Computed values

compound	space group	case	theory	remark	result
triclinic Cu2AgNaBa2O4	P-1	Pd-on-Cu substitution (6-fold site), 1/6 substitution	HSE	doubtful	calculated largest gap near EF 1.605 eV
orthorhombic RuC2	Pmmn	neutral vacancy on the C sublattice, ruthenium-rich, 24 atoms/cell	r²SCAN	-	energy of formation 2.81 eV
orthorhombic SrCsCl3	Cmcm	(110) slab, 8.3 Å slab	HSE06@PBE	-	calculated band gap Eg 6.11 eV
tetragonal FeNi3	I4/mmm	Zn-on-Fe substitution, dopant: Zn, 20%	GGA-PBE	-	cell parameter a 3.551 Å; cell length c 7.083 Å; mean distance between the dopant and its 12 nearest neighbours 2.531 Å; ΔV/V (per-atom volumes) 0.612 %
monoclinic PdPtSe2S2	P21/c	-	GGA-PBE	-	me* 0.62 m0
rhombohedral ZnCdSi2O6	R3	neutral vacancy on the Si sublattice (site 2 of 2), supercell size: 40 atoms	GGA-PBE	-	total spin magnetic moment of the cell 4 μB; max. atomic spin moment ms 0.483 μB
tetragonal Sn2Fe	I4/mcm	(101) slab, 8.1 Å slab	PET-OMat-S (machine-learned potential)	not the ground state	γ_surf 0.71 J/m2
trigonal Si6Sn5Ge	P31m	-	SevenNet-l3i5 (machine-learned potential)	-	bulk modulus B0 49 GPa
trigonal PbGaIn2Sr2	P3m1	neutral vacancy on the In sublattice (next to 3 Pb), supercell size: 24 atoms	GGA-PBE	-	density of states within about 0.4 eV of the Fermi energy 0.502 states/eV per atom
Ta2Si	Fm-3m	neutral Si vacancy, 24-atom cell, Si-rich	GGA-PBE	-	energy of formation 2.47 eV
orthorhombic Bi2Pd2Rb3CsAs2	Amm2	-	GGA-PBE	-	hole effective mass (harmonic mean over directions) 0.718 m0; mixing enthalpy with respect to Amm2 Cs2PdBiAs and Amm2 Rb2PdBiAs -5.092 meV/atom
orthorhombic SnPd2Ge	Pmn21	-	LDA (VWN)	-	density of states within about 0.4 eV of the Fermi energy 0.271 states/eV per atom
Al2CS	R3m	(11-20) surface, 10.4 Å film	GGA-PBE	-	electron affinity χ 3.81 eV
monoclinic AuSe	C2/m	(010) slab, 3.7 Å slab	GGA-PBEsol	-	γ_surf 0.65 J/m2
Si5GeN8	Pm	-	GGA-PBEsol	-	calculated largest gap near EF 3.991 eV; calculated highest occupied to lowest unoccupied eigenvalue gap 3.991 eV
orthorhombic SnMgGe4O6	Pmm2	-	rev-vdW-DF2	doubtful: it includes the strain energy of another functional's geometry	E_f -1.48 eV/atom